Calculated properties

With HSE06, we obtain for H interstitial (H_i) near the interface, o-Hf0.5Zr0.5O2(100) on a-Al2O3 (interface 1, 6.5 Å deep in orthorhombic Hf0.5Zr0.5O2, binds 1 O when in charge state +1 and 1 Hf + 1 Zr when in charge state -1) (remark: one site in one model; its depth differs with its charge; this method missed its lab check; includes rebonding) a ΔQ = (Σ mi ΔR_i²)^½ between charge states +1 and -1 of 9.0 amu^½ Å. Calculations on vanadium substituting for silicon in 3C-SiC (F-43m, #216) (3C polytype, charge -1, spin 1, about Td symmetry, nucleus: Si with 4 C at 1.85 to 1.90 Å, 3.09 Å from the atom with the most spin, mean of 12 alike) with DD-PBE0 on HSE06 geometries (remark: the isotropic part lacks core polarization) yield a ²⁹Si a_iso of -16.3 MHz and a ²⁹Si dipolar hyperfine coupling T (A∥ = a_iso + 2T) of -0.82 MHz. With rev-vdW-DF2, we obtain for atomic sulfur incorporated interstitially just below the Si-terminated (011) facet of PtSi (axes b < a < c, 1.3 S atoms/nm², most stable site up to 2.37 Å deep) (remark: a host atom moved far off its site; metastable, as a structure with a displaced host atom lies lower) a maximum host-atom displacement of 1.23 Å and an E_strain(host) of 3.39 eV. With r2SCAN + Kubo-Greenwood on PBEsol geometries, we obtain for amorphous Ru72Al18C10 (melt-quenched, atoms at rest) (remark: this method missed its lab check on glasses; some light atoms bonded to each other; a learned potential made the glass) a zero-temperature resistivity of 135 μΩ·cm. With CCSD(T)//ωB97X-D3(BJ), we obtain for the gas-phase dissociation IrCp(N2) → Ir(N2) + Cp (remark: not checked against measurements) a dissociation energy at 0 K of 3.57 eV. With PBE0-D3(BJ)//ωB97X-D3(BJ), we obtain for the reactant complex of the gas-phase abstraction Al(N(CH3)2)3 + CH3 → Al(CH3NCH2)(N(CH3)2)2 + CH4 (doublet spin state) (remark: not checked against measurements) an enthalpy change from the free reactants at 298 K of -103.2 kJ mol⁻¹. Calculations on a Pd_Ta center in Ta2C (P-3m1, #164) (chemical-potential range limited by precipitation of the pure elements or by vacancies forming spontaneously, without other compounds as competing phases) with optB86b-vdW on r2SCAN geometries (remark: not checked against measurements) yield a Pd impurity formation energy in the Ta-rich limit, referenced to bulk Pd of 2.50 eV and a Pd impurity formation energy in the C-rich limit, referenced to bulk Pd of 1.50 eV. With r2SCAN ΔSCF, we obtain for C_N–Si_B in hexagonal BN (at the measured lattice, charge 0, atom: Si with 1 C at 1.64 Å and 2 N at 1.64 Å, part of the defect) (remark: such values missed their lab check; the frozen core may make Si's shifts 10 to 20% too large) a Si 2p binding energy minus that of silicon substituting for boron in charge state +1 of -2.36 eV, an initial-state term of ΔEB(Si 2p) (reference: Si on the B site, defect charge +1) of -2.21 eV and a core-hole screening contribution to the Si 2p binding-energy shift with respect to substitutional Si_B with charge +1 of -0.15 eV. With r2SCAN+rVV10, we obtain for a surface Cu atom (bonded to 7 Cu, and to C of the adsorbate; 0.1 Å above the adsorbate-free surface's top heavy atom; one of 2 alike) beside the adsorbed product of the step ZnEt2 → ZnEt* + Et* on bare Cu(110) (coverage 0.93 per nm²) (remark: the product may have lower forms) a Cu-Cu bond length (min) of 2.42 Å, a maximum bond distance r_max(Cu–Cu) of 2.56 Å and a surface–adsorbate Cu–C bond length of 2.13 Å. With r²SCAN, we obtain for B-doped InP (F-43m, 6.1×10²⁰ cm⁻³, 3.12% of In sites substituted) (non-SOC calculation, ordered array of charge-neutral dopants, undoped r2SCAN+rVV10 cell parameters) (remark: not checked against measurements) a free-carrier-to-dopant ratio n_free/N_dop (carriers in host bands) of 0.00. With B3LYP-D4/C-PCM, we obtain for H3PO4-mediated Si–O bond scission in the SiGe model cluster SiH(GeH3)2-OH in water (3 additional explicit water molecules, 1 M etchant, direct pathway without adduct formation) (remark: this method missed its lab check) a ΔG(lower → upper point) at T = 25 °C using the barrier-determining pair from ωB97M-V of 65.3 kJ mol⁻¹. Calculations on a Zn atom (with a share of the trapped electrons; neighbours O at 2.01, 2.10 and 2.11 Å; nearest metal Ga at 2.40 Å; 1.58 Å from the defect) at an O vacancy with one H 2.5 Å away (charge -1; as H on metal; the missing O was bonded to 2 Ga and 2 Zn; the metals nearest to the vacant site are Zn at 1.6 Å, Ga at 2.1 Å, Ga at 2.2 Å, Zn at 2.4 Å and Ga at 3.6 Å) in amorphous Ga-Zn mixed oxide with a molar Ga-to-Zn ratio of 2:1 with r²SCAN (remark: such values missed their lab check; a learned potential made the glass; metals trap two of the electrons) yield a ⁶⁷Zn quadrupole coupling C_Q (eQV_zz/h) of 23.8 MHz and an electric field gradient asymmetry parameter of 0.45.